First-principles data

* zinc-blende GaAs (F-43m), Pd on Ga's site, charge -1, spin 1, about C3v symmetry, nucleus: As with 4 Ga at 2.45 to 2.47 Å, 6.18 Å from the atom with the most spin, mean of 6 alike: r2SCAN on HSE06 geometries (remark: the ground state is unsure; sensitive to the k-mesh; rough, as it's sensitive to the k-mesh) quadrupole coupling constant e²qQ/h of ⁷⁵As -7.76 MHz